- amorphous Ga-Zn mixed oxide with a molar Ga-to-Zn ratio of 2:1, O atom (bonded to 2 Ga and 1 Zn; 3.31 Å from the defect) at an O vacancy holding two H (charge 0; as two H on metals; the missing O was bonded to 2 Ga and 2 Zn; nearest metals Ga at 2.2 Å, Ga at 2.4 Å, Zn at 2.5 Å, Zn at 2.6 Å and Ga at 3.6 Å): r²SCAN (remark: not checked against measurements; a learned potential made the glass; with the core hole its sign may differ) initial-state O 1s binding energy relative to the average for oxygen in the defect-free film 0.18 eV, ΔEB(O 1s, initial state) with respect to the same site in the defect-free cell 0.21 eV